## W2NbC3 [No. 71]
LAK results
electronic DOS in a window of about ±0.2 eV centered on the Fermi energy: 0.424 states/eV per atom

## Nb2Cd3Bi4 [No. 215]
r²SCAN results
electronic DOS in a window of about ±0.2 eV centered on the Fermi energy: 0.786 states/eV per atom

## ordered Hf0.6Ti0.4N [No. 12], (100) biaxial strain, ε = -0.75%
GGA-PBE results
electronic DOS in a window of about ±0.2 eV centered on the Fermi energy: 0.392 states/eV per atom
E_strain: 1.833 meV per atom
average in-plane normal stress (+ tensile, − compressive): -3.628 GPa

## AuAg3In4 [No. 156], under uniaxial strain of +1.6% in the [0001] direction
GGA-PBEsol results
electronic DOS in a window of about ±0.2 eV centered on the Fermi energy: 0.312 states/eV per atom
E_strain: 1.227 meV per atom
uniaxial stress (tension positive): 1.105 GPa

## CdSnSbBi [R3m]
PBE+SOC results
electronic DOS in a window of about ±0.2 eV centered on the Fermi energy: 0.146 states/eV per atom

## ordered Cd0.5Hg0.5S [No. 166]
DFT-LDA results
electronic DOS in a window of about ±0.2 eV centered on the Fermi energy: 0.295 states/eV per atom
average Fermi velocity: 4.328 10⁵ m/s

## Ni4SiV3 [Pm]
GGA-PBEsol results
electronic DOS in a window of about ±0.2 eV centered on the Fermi energy: 1.147 states/eV per atom
spin polarisation of the electronic states near the Fermi level: -6.49 %
highest spin magnetic moment among all atomic sites: 0.469 μ_B

## TiW2NbC4 [No. 25]
GGA-PBE results
electronic DOS in a window of about ±0.2 eV centered on the Fermi energy: 0.604 states/eV per atom

## AuCuSn8 [C222], +4.5% shear strain between [100] and [001]
GGA-PBEsol results
electronic DOS in a window of about ±0.2 eV centered on the Fermi energy: 0.456 states/eV per atom
E_strain: 6.143 meV per atom
shear stress: 1.709 GPa

## NbMoSe4 [No. 187]
r2SCAN+rVV10 results
electronic DOS in a window of about ±0.2 eV centered on the Fermi energy: 0.441 states/eV per atom

## ordered NiS0.5Se0.5 [No. 99]
r²SCAN results
electronic DOS in a window of about ±0.2 eV centered on the Fermi energy: 1.072 states/eV per atom
average Fermi velocity: 3.371 10⁵ m/s

## Cu [Fm-3m], at 9 GPa
GGA-PBEsol results
electronic DOS in a window of about ±0.2 eV centered on the Fermi energy: 0.289 states/eV per atom
average Fermi velocity: 11.02 10⁵ m/s
H − H_hcp: -11.35 meV per atom